Ag16Al15GaS24Se8 (P1) by r2SCANh => formation energy -0.89 eV per atom